Simulation summary

At the WC level, AuPdSc2 in Fm-3m, no. 225 shows an energy of formation of -0.9 eV/atom.